Computed values

SiOCH model surface of methylated a-SiO$_{2}$ (2.8 Si-CH$_{3}$/nm², 1.4 OH/nm²), reaction [C4H12NSi]* + Ru(PhEt)(Et-chd) → [C4H12NSi]Ru(PhEt)* + Et-chd (Ru(PhEt)(Et-chd) = (1-ethyl-1,4-cyclohexadiene)(ethylbenzene)ruthenium) at a full inhibitor layer of bis(dimethylamino)dimethylsilane (bound by SiMe2(NMe2)2 + H* → SiC4H12N* + C2H7N; 0.7 per nm²), 1.45 nm² of surface per supercell by HSE06-D3(BJ)//r²SCAN+rVV10 (remark: not checked against measurements; from a constrained structure, not a true saddle; one patch of a glass that a learned potential made; the slab may have a lower form) → energy of the transition state with respect to the separated reactants 2.12 eV, barrier height measured from the adsorbed state 2.92 eV